Simulation summary

Compound	Method	Energy relative to the initial configuration [eV]
Si: silicon with 1 B and 2 Zn added, and 1 Si removed, in charge state +1, structure f7c125	PBEsol	-0.34
HfO2: monoclinic HfO2 with 2 O added, in charge state −2, structure 6408fd	PBEsol	-0.30